Relaxed structures from a DFT study of an ordered monolayer of the carboxylic acid C12H24O2 (R-COOH → RCOO* + H*, R = undecyl, H* on a surface anion) on bare wurtzite ZnO(10-10)

They can include metastable forms, forms that only their symmetry keeps from distorting, and reference structures, such as a clean host or a free molecule. Many lattices were held, and may come from another functional. Learned potentials proposed many of the starting structures, and made any amorphous part.

A slab (36 C, 72 H, 38 O and 32 Zn atoms), relaxed in rev-vdW-DF2 with the first 32 atoms held:
178
Lattice="-9.677 5.1962 0 -3.2257 -5.1962 0 0 0 48" pbc="T T F"
O -4.84 -3.225 1
O -11.292 1.971 1
O -8.066 1.971 1
O -4.84 1.972 1
Zn -11.295 0.163 1.344
Zn -8.07 0.163 1.344
Zn -4.844 0.163 1.344
Zn -1.618 0.163 1.344
Zn -6.453 -2.618 1.815
Zn -3.227 -2.618 1.815
Zn -9.678 2.578 1.815
Zn -6.453 2.578 1.815
O -9.682 -0.655 1.964
O -6.457 -0.655 1.964
O -3.231 -0.655 1.964
O -9.682 4.541 1.964
O -6.449 -3.256 3.765
O -3.223 -3.256 3.765
O -9.674 1.941 3.765
O -6.449 1.941 3.765
Zn -9.678 -0.017 3.878
Zn -6.452 -0.017 3.878
Zn -3.227 -0.017 3.878
Zn -9.678 5.179 3.878
Zn -4.836 -2.64 4.675
Zn -11.287 2.556 4.675
Zn -8.061 2.556 4.675
Zn -4.836 2.556 4.675
O -11.29 -0.666 4.758
O -8.065 -0.666 4.758
O -4.839 -0.666 4.758
O -1.613 -0.666 4.758
O -4.834 -3.243 6.61
Zn -8.074 -0.025 6.64
Zn -4.834 -0.048 6.643
O -11.298 1.945 6.581
O -4.829 1.935 6.608
O -8.049 1.953 6.592
Zn -11.292 -0.038 6.656
Zn -1.614 -0.033 6.65
Zn -9.683 2.568 7.543
Zn -6.446 -2.671 7.603
Zn -3.211 -2.678 7.614
O -9.667 -0.667 7.594
O -6.459 -0.679 7.586
O -3.228 -0.673 7.613
Zn -6.444 2.552 7.587
O -9.688 4.558 7.615
Zn -6.453 -0.016 9.417
O -9.684 1.92 9.39
O -6.426 -3.265 9.527
O -3.184 -3.268 9.516
Zn -3.213 -0.057 9.477
Zn -9.776 -0.045 9.485
O -6.429 1.944 9.503
Zn -9.608 5.123 9.542
O -8.055 -0.687 10.407
O -4.861 -0.705 10.384
O -1.622 -0.736 10.432
Zn -8.106 2.597 10.415
Zn -4.815 -2.726 10.532
O -11.277 -0.697 10.468
Zn -11.234 2.434 10.531
Zn -4.84 2.474 10.53
H -8.051 -0.253 11.295
H -5.006 -0.324 11.346
H -1.677 -0.346 11.4
O -8.451 1.544 12.078
O -4.22 -2.916 12.369
O -10.669 1.981 12.38
O -4.619 2.309 12.445
O -5.396 0.192 12.682
O -1.755 0.186 12.787
C -9.517 1.635 12.794
C -4.385 -3.946 13.124
C -4.921 1.264 13.144
C -9.327 1.378 14.27
H -7.854 2.968 14.326
H -2.537 -2.136 14.393
H -8.615 0.544 14.393
H -2.957 -4.605 14.513
C -3.802 -3.889 14.522
H -6.565 -2.138 14.584
C -4.65 1.336 14.632
H -10.287 1.116 14.74
H -3.883 0.559 14.82
H -9.486 3.468 14.814
C -8.743 2.655 14.908
C -3.334 -2.536 15.045
H -4.166 -1.81 14.987
H -8.219 -1.767 15.07
H -5.56 0.979 15.149
H -4.553 -4.336 15.198
C -7.412 -2.516 15.184
H -10.188 -1.072 16.41
C -8.355 2.468 16.373
C -2.849 -2.669 16.491
H -1.503 -0.975 16.519
H -7.592 1.669 16.452
H -11.718 1.769 16.539
C -7.013 -2.634 16.656
H -5.691 -0.923 16.686
H -6.212 -3.394 16.751
H -9.233 2.113 16.948
C -7.817 3.75 17.008
H -8.595 4.537 16.955
H -3.672 -3.074 17.115
C -2.346 -1.371 17.119
H -3.144 -0.605 17.072
H -7.339 -0.572 17.232
H -4.643 2.171 17.242
C -6.531 -1.328 17.283
H -9.278 0.089 18.504
H -6.574 2.81 18.51
C -7.376 3.573 18.461
C -1.897 -1.546 18.571
H -0.578 0.171 18.623
H -10.769 2.89 18.617
C -6.084 -1.499 18.735
H -5.272 -2.252 18.779
H -4.781 0.227 18.789
C -10.11 -0.328 19.106
H -10.92 0.427 19.071
H -8.22 3.168 19.053
H -2.737 -1.959 19.164
C -1.408 -0.253 19.224
H -2.22 0.5 19.196
H -6.92 -1.922 19.327
C -5.605 -0.206 19.39
H -6.424 0.541 19.369
H -8.82 -1.243 20.584
C -9.646 -0.506 20.552
H -8.381 1.248 20.599
H -2.901 -3.884 20.729
C -0.94 -0.443 20.667
H -9.79 4.017 20.691
H -4.3 -1.128 20.849
C -5.132 -0.397 20.831
H -3.877 1.363 20.899
H -10.47 -0.946 21.148
C -9.19 0.796 21.207
H -10.025 1.525 21.191
C -3.71 -4.341 21.334
H -4.545 -3.613 21.324
H -1.762 -0.889 21.261
H -5.949 -0.852 21.425
C -4.684 0.9 21.501
H -5.523 1.623 21.493
C -8.698 0.62 22.644
H -7.848 -0.091 22.655
H -7.485 2.405 22.675
C -3.218 -4.528 22.77
H -1.998 -2.747 22.819
H -12.046 -0.043 22.778
H -3.334 0.013 22.943
C -4.193 0.712 22.937
H -6.219 -2.691 23.011
H -9.495 0.148 23.252
C -8.266 1.932 23.3
H -9.12 2.635 23.305
C -2.787 -3.22 23.434
H -3.638 -2.513 23.433
H -0.791 0.194 23.374
H -4.987 0.22 23.534
H -7.871 -2.479 23.604
C -3.785 2.02 23.614
H -6.875 1.067 24.741
C -7.74 1.75 24.723
C -2.278 -3.407 24.863
H -11.097 1.097 24.89
C -6.52 -3.369 25.047
H -2.431 1.142 25.081
H -7.418 2.709 25.162
H -1.952 -2.453 25.307
H -8.514 1.323 25.382
H -3.063 -3.828 25.512
H -6.209 -2.416 25.503
H -4.085 1.395 25.681

A slab (36 C, 72 H, 38 O and 32 Zn atoms), relaxed in rev-vdW-DF2 with the first 32 atoms held:
178
Lattice="-6.4513 5.1962 0 -6.4513 -5.1962 0 0 0 48" pbc="T T F"
O -8.066 -3.225 1
O -4.84 -3.225 1
O -8.066 1.972 1
O -4.84 1.971 1
Zn -11.295 0.163 1.344
Zn -8.07 0.163 1.344
Zn -4.844 0.163 1.344
Zn -1.618 0.163 1.344
Zn -6.453 -2.618 1.815
Zn -9.678 2.578 1.815
Zn -6.453 2.578 1.815
Zn -3.227 2.578 1.815
O -9.682 -0.655 1.964
O -6.457 -0.655 1.964
O -3.231 -0.655 1.964
O -6.457 4.541 1.964
O -6.449 -3.255 3.765
O -9.674 1.941 3.765
O -6.449 1.941 3.765
O -3.223 1.941 3.765
Zn -9.678 -0.017 3.878
Zn -6.452 -0.017 3.878
Zn -3.227 -0.017 3.878
Zn -6.452 5.179 3.878
Zn -8.061 -2.64 4.675
Zn -4.836 -2.64 4.675
Zn -8.061 2.556 4.675
Zn -4.836 2.556 4.675
O -11.29 -0.666 4.758
O -8.065 -0.666 4.758
O -4.839 -0.666 4.758
O -1.613 -0.666 4.758
O -8.072 -3.267 6.581
O -4.809 -3.249 6.59
Zn -11.286 -0.034 6.643
Zn -8.068 -0.028 6.64
Zn -4.836 -0.034 6.649
O -4.838 1.947 6.603
O -8.066 1.952 6.611
Zn -1.612 -0.059 6.661
Zn -6.448 -2.648 7.522
O -9.676 -0.684 7.595
O -6.459 -0.656 7.6
O -3.239 -0.656 7.615
Zn -6.449 2.534 7.606
Zn -3.218 2.513 7.595
Zn -9.67 2.556 7.619
O -6.43 4.518 7.59
O -6.439 -3.279 9.38
Zn -9.65 -0.037 9.436
Zn -3.158 -0.077 9.531
Zn -0.08 -0.06 9.477
Zn -6.47 -0.047 9.476
O -9.668 1.923 9.528
O -6.449 1.921 9.514
O -3.207 1.927 9.503
Zn -4.872 -2.722 10.441
O -8.073 -0.757 10.397
O -11.276 -0.696 10.426
O -4.853 -0.725 10.418
O -1.596 -0.683 10.424
Zn -8.016 -2.777 10.478
Zn -4.838 2.443 10.496
Zn -8.058 2.6 10.562
H -11.254 -0.35 11.348
H -8.258 -0.393 11.378
H -4.885 -0.357 11.403
O -5.26 -3.49 12.225
O -7.521 -3.189 12.333
O -4.538 2.285 12.395
O -7.984 2.135 12.458
O -8.729 0.002 12.68
C -6.386 -3.446 12.848
O -4.94 0.087 12.802
C -8.407 1.135 13.144
C -4.63 1.257 13.166
C -6.359 -3.658 14.344
H -7.107 -4.427 14.609
H -5.362 -4.019 14.642
H -10.563 -1.549 14.615
C -8.469 1.325 14.647
C -4.311 1.495 14.626
H -8.192 3.469 14.648
H -7.715 -2.02 14.745
H -6.017 -1.543 14.658
H -3.219 1.34 14.73
H -3.427 -2.228 14.784
H -5.758 3.077 14.923
C -6.696 -2.327 15.042
H -7.459 1.069 15.025
H -9.148 0.559 15.057
C -8.854 2.725 15.126
H -4.793 0.695 15.212
C -4.694 2.878 15.153
C -6.585 -2.401 16.565
C -8.76 2.83 16.648
H -2.123 -0.21 16.727
C -4.466 2.978 16.66
H -6.327 -0.268 16.789
H -10.752 -0.062 16.792
H -5.554 -2.687 16.851
H -9.848 -2.408 16.886
H -3.775 -0.8 16.949
H -7.243 -3.205 16.954
H -7.997 -0.813 16.968
H -7.721 2.605 16.962
H -5.943 4.519 17.02
H -9.387 2.042 17.113
C -6.952 -1.073 17.227
C -2.72 -1.008 17.213
H -5.025 2.166 17.169
C -11.332 -0.879 17.265
C -6.789 -1.051 18.745
C -2.543 -0.92 18.729
C -11.14 -0.831 18.779
H -2.381 1.236 18.833
H -6.567 1.096 18.874
H -10.942 1.318 18.948
H -5.741 -1.294 19.01
H -10.082 -1.052 19.021
H -1.485 -1.125 18.985
H -8.225 0.53 19.095
H -4.019 0.625 19.09
H -6.142 -4.469 19.171
H -7.409 -1.851 19.198
H -3.129 -1.729 19.212
H -5.279 3.551 19.246
C -2.955 0.426 19.325
C -7.172 0.299 19.352
C -11.535 0.503 19.41
C -2.744 0.502 20.837
H -9.015 -2.542 20.945
C -6.993 0.377 20.867
C -11.338 0.532 20.925
H -6.789 2.528 20.945
H -4.654 -2.522 21.095
H -5.939 0.154 21.126
H -1.68 0.292 21.068
H -10.282 0.292 21.161
H -8.441 1.953 21.188
H -4.203 2.056 21.218
H -6.312 -3.085 21.327
H -3.322 -0.307 21.328
H -7.596 -0.418 21.351
H -11.939 -0.276 21.387
C -7.385 1.737 21.444
C -3.138 1.848 21.443
C -5.257 -3.326 21.563
H -9.166 -1.116 23.027
C -7.198 1.849 22.957
C -2.914 1.93 22.954
H -6.992 4 22.979
C -5.054 -3.289 23.077
H -8.302 -3.484 23.18
H -4.797 -1.147 23.207
H -6.143 1.628 23.216
H -10.452 1.655 23.314
H -8.638 3.433 23.26
H -4.354 3.5 23.32
C -9.743 -1.906 23.544
H -6.456 -1.69 23.464
H -7.803 1.071 23.464
H -3.5 1.135 23.458
C -7.58 3.225 23.506
H -5.669 -4.079 23.553
C -5.402 -1.935 23.696
C -9.503 -1.813 25.05
C -7.363 3.355 25.012
C -5.18 -1.889 25.206
H -8.439 -1.971 25.293
H -6.302 3.202 25.274
H -9.796 -0.827 25.446
H -1.209 -0.847 25.382
H -4.124 -2.083 25.457
H -5.449 -0.907 25.627
H -7.951 2.602 25.564
H -3.633 2.618 25.592
H -5.788 -2.652 25.72

A slab (36 C, 72 H, 38 O and 32 Zn atoms), relaxed in rev-vdW-DF2 with the first 32 atoms held:
178
Lattice="12.9026 0 0 0 5.1962 0 0 0 48" pbc="T T F"
O 1.611 1.972 1
O 4.837 1.972 1
O 8.062 1.972 1
O 11.288 1.972 1
Zn 1.607 0.163 1.344
Zn 4.833 0.163 1.344
Zn 8.059 0.163 1.344
Zn 11.284 0.163 1.344
Zn 3.224 2.578 1.815
Zn 6.45 2.578 1.815
Zn 9.675 2.578 1.815
Zn 12.901 2.578 1.815
O 3.22 4.541 1.964
O 6.446 4.541 1.964
O 9.671 4.541 1.964
O 12.897 4.541 1.964
O 0.003 1.941 3.765
O 3.228 1.941 3.765
O 6.454 1.941 3.765
O 9.68 1.941 3.765
Zn -0.001 5.179 3.878
Zn 3.225 5.179 3.878
Zn 6.45 5.179 3.878
Zn 9.676 5.179 3.878
Zn 1.616 2.556 4.675
Zn 4.841 2.556 4.675
Zn 8.067 2.556 4.675
Zn 11.293 2.556 4.675
O 1.612 4.53 4.758
O 4.838 4.53 4.758
O 8.064 4.53 4.758
O 11.289 4.53 4.758
O 4.845 1.943 6.595
O 8.077 1.938 6.58
O 1.619 1.951 6.6
O 11.276 1.953 6.61
Zn 8.065 5.158 6.641
Zn 11.276 5.167 6.64
Zn 1.632 5.164 6.651
Zn 4.827 5.153 6.659
Zn 3.245 2.546 7.603
Zn 6.465 2.532 7.593
Zn 9.648 2.525 7.606
Zn 0.007 2.551 7.56
O 3.213 4.537 7.622
O 6.465 4.521 7.564
O 9.682 4.521 7.628
O 12.89 4.542 7.597
Zn 6.365 5.15 9.443
Zn 0.045 5.188 9.435
O 3.255 1.925 9.489
O 6.542 1.917 9.456
O 9.627 1.921 9.514
O 0.002 1.964 9.48
Zn 9.617 5.155 9.469
Zn 3.317 5.137 9.552
Zn 11.272 2.478 10.443
Zn 4.91 2.575 10.44
O 8.039 4.43 10.432
O 1.601 4.506 10.406
O 4.874 4.483 10.416
Zn 1.658 2.487 10.48
O 11.3 4.523 10.45
Zn 8.058 2.423 10.723
H 7.932 4.907 11.303
H 1.517 4.839 11.409
H 11.301 4.926 11.351
O 7.303 1.112 12.142
O 11.235 1.68 12.25
O 5.153 1.808 12.266
O 1.742 2.234 12.387
O 9.379 2.944 12.465
C 6.09 1.012 12.579
O 1.328 0.04 12.797
H 5.721 4.157 12.874
C 10.319 2.265 12.966
C 1.575 1.224 13.162
C 5.774 5.059 13.511
H 4.756 0.018 13.904
H 7.782 4.65 14.226
H 2.581 3.456 14.449
H 11.986 3.766 14.438
C 10.485 2.185 14.463
C 1.659 1.518 14.649
C 6.782 4.868 14.645
H 11.16 1.35 14.703
H 3.729 2.15 14.77
H 10.341 4.316 14.819
H 0.663 1.907 14.941
H 9.501 2 14.926
H 7.204 1.763 14.977
C 2.73 2.538 15.043
C 11.07 3.506 15.005
H 1.795 0.562 15.182
H 6.482 3.979 15.229
C 6.843 0.892 15.56
H 5.815 1.153 15.885
H 3.767 4.715 16.379
H 8.736 0.39 16.493
C 2.672 2.852 16.538
C 11.395 3.419 16.498
H 12.776 5.087 16.482
H 12.147 2.623 16.662
C 7.718 0.709 16.797
H 1.679 3.285 16.774
H 4.754 3.341 16.896
H 11.133 0.315 16.984
H 8.231 2.798 17.015
C 3.759 3.812 17.022
H 2.735 1.911 17.123
H 10.492 3.103 17.054
C 11.915 4.733 17.083
H 7.315 5.081 17.415
C 7.809 1.982 17.635
H 6.785 2.312 17.902
H 4.783 0.817 18.318
H 0.727 1.166 18.541
C 3.564 4.233 18.479
H 0.24 3.874 18.647
C 12.334 4.624 18.55
H 2.583 4.739 18.575
H 9.651 1.478 18.659
C 8.632 1.833 18.911
H 5.626 4.624 19.019
C 4.656 5.159 19.013
C 12.796 0.757 19.148
H 11.976 1.497 19.067
H 3.502 3.33 19.119
H 9.208 3.913 19.084
H 11.488 4.232 19.147
H 8.186 1.044 19.545
C 8.729 3.133 19.708
H 7.707 3.506 19.921
H 5.636 2.229 20.224
C 4.356 0.499 20.413
H 3.396 1.05 20.387
C 0.334 0.652 20.609
H 1.528 2.461 20.62
H 1.185 5.146 20.688
H 10.511 2.606 20.819
H 6.397 0.86 21.046
C 5.445 1.421 20.959
C 9.49 2.988 21.024
H 12.763 2.693 21.145
H 4.202 4.848 21.111
H 12.419 0.202 21.206
C 0.72 1.999 21.222
H 10.128 5.047 21.216
H 9 2.214 21.644
C 9.586 4.29 21.817
H 8.569 4.702 21.972
H 6.378 3.767 22.077
H 4.147 2.609 22.212
C 5.097 2.048 22.309
C 1.164 1.906 22.682
H 2.274 3.764 22.72
H 2.053 1.251 22.758
C 6.182 2.987 22.836
H 7.128 2.424 22.945
H 11.28 3.695 23.019
H 4.905 1.249 23.051
H 0.593 3.921 23.222
C 10.273 4.127 23.172
H 0.372 1.409 23.276
C 1.479 3.265 23.307
H 10.944 0.996 23.366
H 9.715 3.386 23.775
C 10.387 0.243 23.946
H 4.887 4.225 24.082
H 9.389 0.664 24.159
C 5.821 3.645 24.167
H 6.614 4.332 24.507
C 1.902 3.164 24.771
H 10.906 0.106 24.908
H 2.803 2.537 24.882
H 5.67 2.89 24.956
H 2.128 4.153 25.201
H 1.103 2.708 25.38

A slab (24 C, 48 H, 28 O and 24 Zn atoms), relaxed in rev-vdW-DF2 with the first 24 atoms held:
124
Lattice="-6.4513 5.1962 0 -3.2257 -5.1962 0 0 0 48" pbc="T T F"
O -4.84 -3.225 1
O -8.066 1.972 1
O -4.84 1.972 1
Zn -8.07 0.163 1.344
Zn -4.844 0.163 1.344
Zn -1.618 0.163 1.344
Zn -3.227 -2.618 1.815
Zn -6.453 2.578 1.815
Zn -3.227 2.578 1.815
O -6.457 -0.655 1.964
O -3.231 -0.655 1.964
O -6.457 4.541 1.964
O -3.223 -3.256 3.765
O -6.449 1.941 3.765
O -3.223 1.941 3.765
Zn -6.452 -0.017 3.878
Zn -3.227 -0.017 3.878
Zn -6.452 5.179 3.878
Zn -4.836 -2.64 4.675
Zn -8.061 2.556 4.675
Zn -4.836 2.556 4.675
O -8.065 -0.666 4.758
O -4.839 -0.666 4.758
O -1.613 -0.666 4.758
O -4.848 -3.252 6.608
Zn -4.845 -0.034 6.644
Zn -1.613 -0.037 6.649
O -4.826 1.946 6.585
O -8.08 1.952 6.591
Zn -8.063 -0.033 6.653
Zn -6.447 2.575 7.531
Zn -3.236 -2.68 7.603
O -6.445 -0.671 7.591
O -3.233 -0.683 7.596
Zn -3.234 2.546 7.602
O -6.457 4.566 7.623
Zn -3.222 -0.014 9.428
O -6.45 1.91 9.374
O -3.232 -3.246 9.537
Zn -9.58 -0.056 9.548
Zn -6.542 -0.06 9.478
O -3.245 1.941 9.513
O -4.825 -0.703 10.41
O -1.621 -0.673 10.401
Zn -8.009 2.519 10.412
Zn -4.85 -2.74 10.536
O -8.04 -0.709 10.476
Zn -4.903 2.582 10.477
H -4.857 -0.269 11.298
H -1.707 -0.34 11.391
O -5.348 1.456 12.097
O -7.553 2.004 12.248
O -5.161 -2.889 12.441
C -6.514 1.394 12.649
O -2.006 0.064 12.794
C -2.148 1.259 13.169
H -7.167 -0.402 13.529
C -6.662 0.522 13.873
H -5.661 0.24 14.233
H -3.699 1.884 14.436
H -4.845 -1.767 14.627
H -8.482 1.453 14.566
C -2.655 1.539 14.572
H -6.688 3.205 14.648
C -7.482 1.212 14.967
H -2.693 0.589 15.131
C -5.096 -2.58 15.329
C -6.809 2.485 15.482
H -4.133 -2.998 15.676
H -7.628 0.505 15.802
H -5.79 2.24 15.841
H -2.144 -1.76 16.236
H -6.87 -1.676 16.158
H -0.296 -0.063 16.371
C -5.878 -2.015 16.517
H -4.935 -0.07 16.46
C -7.591 3.155 16.609
C -5.173 -0.85 17.211
C -6.899 4.392 17.18
H -6.082 -2.818 17.252
H -7.758 2.424 17.424
H -5.887 4.113 17.534
H -4.199 -1.19 17.611
H -6.987 0.074 17.949
H -2.225 0.146 17.964
H -3.556 -3.39 18.169
H -5.125 1.751 18.184
C -5.994 -0.223 18.339
C -1.224 -0.16 18.328
C -3.75 -4.149 18.951
C -5.319 0.994 18.971
H -6.19 -0.984 19.119
H -1.407 -0.919 19.114
H -9.206 0.739 19.328
H -4.324 0.7 19.359
H -5.537 -3.191 19.694
H -7.129 1.921 19.713
H -5.284 3.616 19.909
H -3.608 -1.571 19.995
C -4.554 -3.517 20.087
C -6.13 1.635 20.097
C -5.45 2.862 20.703
C -3.862 -2.332 20.759
H -1.549 0.906 20.848
H -6.312 0.886 20.892
H -4.444 2.577 21.066
H -2.898 -2.664 21.19
H -5.663 -1.338 21.412
H -7.244 3.779 21.494
H -8.611 0.276 21.609
H -3.739 0.271 21.81
C -6.232 3.502 21.849
C -4.71 -1.682 21.854
C -8.769 -0.455 22.424
C -4.011 -0.509 22.541
H -4.983 -2.446 22.606
H -6.385 2.756 22.654
H -7.76 -0.733 22.781
H -3.083 -0.838 23.037
H -0.881 0.507 23.221
H -4.654 -0.043 23.305
C -3.101 -4.991 23.558
H -2.59 -4.09 23.934
H -6.457 4.709 24.406

A slab (24 C, 48 H, 28 O and 24 Zn atoms), relaxed in rev-vdW-DF2 with the first 24 atoms held:
124
Lattice="9.677 0 0 0 5.1962 0 0 0 48" pbc="T T F"
O 1.611 1.972 1
O 4.837 1.972 1
O 8.062 1.972 1
Zn 1.607 0.163 1.344
Zn 4.833 0.163 1.344
Zn 8.059 0.163 1.344
Zn 3.224 2.578 1.815
Zn 6.45 2.578 1.815
Zn 9.676 2.578 1.815
O 3.22 4.541 1.964
O 6.446 4.541 1.964
O 9.671 4.541 1.964
O 0.003 1.941 3.765
O 3.228 1.941 3.765
O 6.454 1.941 3.765
Zn -0.001 5.179 3.878
Zn 3.225 5.179 3.878
Zn 6.45 5.179 3.878
Zn 1.616 2.556 4.675
Zn 4.841 2.556 4.675
Zn 8.067 2.556 4.675
O 1.612 4.53 4.758
O 4.838 4.53 4.758
O 8.064 4.53 4.758
O 1.604 1.939 6.584
O 4.83 1.949 6.595
O 8.088 1.953 6.61
Zn 1.609 5.158 6.642
Zn 4.836 5.16 6.649
Zn 8.079 5.165 6.652
Zn 0.029 2.519 7.621
Zn 3.208 2.537 7.594
Zn 6.449 2.556 7.563
O 0.008 4.518 7.636
O 3.211 4.527 7.582
O 6.467 4.546 7.587
O 0.064 1.917 9.535
O 3.151 1.925 9.463
O 6.436 1.959 9.459
Zn 0.054 5.147 9.482
Zn 3.301 5.152 9.462
Zn 6.331 5.18 9.469
Zn 8.055 2.498 10.425
Zn 4.784 2.612 10.414
O 4.826 4.526 10.42
O 8.053 4.5 10.404
O 1.636 4.415 10.491
Zn 1.642 2.396 10.738
H 1.804 4.895 11.349
H 8.007 4.962 11.283
O 8.031 1.424 12.096
O 2.53 1.089 12.169
O 4.613 1.963 12.281
O 0.231 2.592 12.482
C 3.737 1.106 12.624
C 9.099 1.667 12.79
H 4.848 4.584 13.039
H 7.871 4.426 13.543
C 4.184 0.057 13.62
H 2.519 3.86 13.589
H 0.549 0.128 13.652
C 9.364 0.75 13.957
H 4.839 0.568 14.349
C 3.102 4.447 14.325
C 8.206 5.051 14.391
H 7.335 0.471 14.676
H 0.056 1.364 14.796
H 2.386 5.13 14.815
H 4.42 2.829 14.904
H 7.101 2.632 15.222
H 9.477 3.527 15.226
H 2.046 2.097 15.296
C 3.678 3.498 15.378
C 8.618 4.145 15.548
C 2.59 2.676 16.067
C 7.495 3.246 16.057
H 4.236 4.082 16.137
H 6.646 3.872 16.394
H 8.991 4.763 16.388
H 1.844 3.362 16.512
H 3.835 1.024 16.716
H 8.771 1.694 16.861
H 1.42 0.367 17.046
H 6.373 0.866 16.988
C 3.098 1.726 17.151
C 7.943 2.343 17.204
C 1.971 0.938 17.82
C 6.828 1.481 17.79
H 3.648 2.302 17.92
H 8.373 2.969 18.011
H 6.017 2.136 18.162
H 1.238 1.645 18.252
H 3.172 4.457 18.477
H 8.096 5.094 18.54
H 0.75 3.834 18.8
H 5.687 4.34 18.771
C 7.305 0.572 18.92
C 2.446 5.173 18.908
C 1.305 4.403 19.573
C 6.189 4.943 19.554
H 3.004 0.541 19.68
H 7.789 1.188 19.703
H 5.412 0.427 19.952
H 0.577 5.121 19.998
H 2.486 2.718 20.242
H 7.428 3.32 20.265
H 0.065 2.126 20.579
H 5.022 2.636 20.568
C 1.77 3.446 20.669
C 6.675 4.022 20.67
C 0.625 2.695 21.346
C 5.55 3.232 21.337
H 2.337 4.012 21.433
H 7.204 4.621 21.437
H 4.8 3.939 21.737
H 9.585 3.425 21.765
H 1.818 1.01 22.051
H 6.799 1.606 22.081
C 1.099 1.747 22.447
C 6.042 2.315 22.456
H 0.261 1.189 22.895
H 5.219 1.727 22.893
H 1.604 2.302 23.254
H 6.508 2.898 23.267

A slab (24 C, 48 H, 28 O and 24 Zn atoms), relaxed in rev-vdW-DF2 with the first 24 atoms held:
124
Lattice="9.677 0 0 0 5.1962 0 0 0 48" pbc="T T F"
O 1.611 1.972 1
O 4.837 1.972 1
O 8.062 1.972 1
Zn 1.607 0.163 1.344
Zn 4.833 0.163 1.344
Zn 8.059 0.163 1.344
Zn 3.224 2.578 1.815
Zn 6.45 2.578 1.815
Zn 9.676 2.578 1.815
O 3.22 4.541 1.964
O 6.446 4.541 1.964
O 9.671 4.541 1.964
O 0.003 1.941 3.765
O 3.228 1.941 3.765
O 6.454 1.941 3.765
Zn -0.001 5.179 3.878
Zn 3.225 5.179 3.878
Zn 6.45 5.179 3.878
Zn 1.616 2.556 4.675
Zn 4.841 2.556 4.675
Zn 8.067 2.556 4.675
O 1.612 4.53 4.758
O 4.838 4.53 4.758
O 8.064 4.53 4.758
O 1.592 1.94 6.584
O 4.857 1.949 6.595
O 8.08 1.951 6.613
Zn 1.601 5.159 6.641
Zn 4.854 5.16 6.65
Zn 8.066 5.163 6.651
Zn 3.217 2.54 7.55
Zn 0.015 2.519 7.626
Zn 6.461 2.556 7.599
O 3.215 4.527 7.555
O 6.469 4.547 7.618
O 9.676 4.517 7.63
O 3.173 1.921 9.411
Zn 3.304 5.149 9.431
O 0.038 1.915 9.544
O 6.463 1.963 9.507
Zn 0.014 5.144 9.475
Zn 6.346 5.18 9.511
Zn 4.782 2.616 10.382
O 1.627 4.413 10.432
O 4.812 4.529 10.419
Zn 8.067 2.488 10.534
O 8.049 4.499 10.453
Zn 1.647 2.416 10.64
H 1.744 4.889 11.3
H 8.062 4.955 11.338
O 2.341 1.147 12.087
O 8.117 1.389 12.205
O 4.431 1.99 12.249
O 0.107 2.843 12.546
C 3.545 1.141 12.565
C 9.125 1.832 12.91
H 4.166 4.372 12.886
C 3.91 0.038 13.532
H 0.162 0.043 13.735
H 5.915 0.772 13.794
C 9.48 1.013 14.134
H 3.015 4.946 14.112
C 5.093 0.401 14.43
H 1.618 2.123 14.432
H 8.543 0.777 14.671
H 5.462 4.685 14.932
H 4.161 2.276 14.979
C 0.844 1.644 15.055
C 4.719 1.456 15.473
H 6.557 2.59 15.483
H 9.389 3.445 15.488
H 1.348 0.846 15.628
C 0.28 2.669 16.037
H 4.016 1.013 16.207
C 5.909 2.063 16.212
H 2.075 3.862 16.176
H 6.534 1.261 16.651
H 9.23 2.176 16.713
C 1.387 3.326 16.861
H 4.778 3.782 16.884
H 7.223 4.307 17.238
H 2.002 2.538 17.338
C 5.475 3.034 17.311
H 0.236 5.057 17.48
C 0.891 4.288 17.938
H 2.668 0.324 17.965
C 6.63 3.759 17.998
H 4.886 2.482 18.071
H 7.323 3.019 18.442
H 5.466 0.273 18.634
H 0.25 3.74 18.656
C 2.033 4.972 18.689
H 7.9 0.824 19.022
H 2.69 4.201 19.137
C 6.162 4.732 19.079
H 0.896 1.501 19.332
C 7.307 0.269 19.776
C 1.565 0.739 19.778
H 3.331 1.985 19.761
H 5.568 4.18 19.835
H 8.003 4.724 20.215
H 6.16 1.986 20.429
H 0.945 0.19 20.513
C 2.717 1.433 20.501
H 8.598 2.491 20.828
H 3.391 0.669 20.936
C 6.842 1.232 20.868
H 1.601 3.167 21.162
H 6.238 0.68 21.615
C 7.997 1.94 21.576
C 2.265 2.395 21.598
H 4.043 3.621 21.577
H 8.677 1.181 22.007
H 1.646 1.849 22.337
C 3.429 3.075 22.319
H 6.861 3.671 22.268
H 4.093 2.301 22.747
C 7.536 2.899 22.673
H 2.32 4.821 23.011
H 8.387 3.412 23.148
C 2.976 4.034 23.418
H 6.984 2.36 23.462
H 3.831 4.528 23.906
H 2.408 3.5 24.198
